Calculated properties

W3RbCl9 [P-3] by hybrid DFT (HSE06) => theoretical bandgap 1.41 eV